Simulation summary

| Crystal | Symmetry | Case | measured | Theory | Remark | Result |
|---|---|---|---|---|---|---|
| monoclinic Lu2InSn3O6 | C2/m | ε_biax = -3% in the (010) plane | - | HSE06 hybrid DFT | - | cell volume per atom 15.9 Å^3/atom |
| trigonal ordered In0.5Al0.5N | P3m1 | - | - | r2SCAN meta-GGA | without LO-TO splitting | highest-frequency Γ mode without LO–TO splitting 726 cm^-1 |
| hexagonal CaRh3Sn2 | P6mm | - | - | PBEsol+DMFT | - | largest screened d-shell local moment in the paramagnetic phase 0.033 μB; instantaneous d-shell moment (maximum over sites) 1.101 μB; m*/m_band 1.098 |
| trigonal In4Al2PSb5 | P3m1 | in the unit cell of Ga4Al2PSb5 | - | r2SCAN meta-GGA | without LO-TO splitting | highest-frequency Γ mode without LO–TO splitting 370 cm^-1 |
| monoclinic AgHg2LuSe2S2 | Cm | - | - | HSE06 hybrid DFT | - | conduction-band effective mass 0.13 m_e |
| cubic BaSnO3 | Pm-3m | - | static permittivity = 18 (perovskite, 298 K) | r2SCAN meta-GGA | - | static dielectric constant 18.3 |
| rhombohedral MgGeN2 (magnesium germanium nitride) | R-3m | ε_biax = +3% in the (10-10) plane | - | r2SCAN meta-GGA | - | lowest zone-center optical phonon frequency (negative if imaginary) 178.7 cm^-1; orientation-averaged phonon thermal conductivity at room temperature 11.96 W/m·K; in-plane (⊥ c) lattice thermal conductivity at room temperature 13.43 W/m·K; κph ∥ c at room temperature 9.031 W/m·K; average lattice thermal conductivity of the isotopically pure crystal at room temperature 12.37 W/m·K |
| orthorhombic MnOs2Al3 | Cmmm | - | - | PBEsol+DMFT | - | largest screened d-shell local moment in the paramagnetic phase 2.992 μB; instantaneous d-shell moment (maximum over sites) 3.228 μB |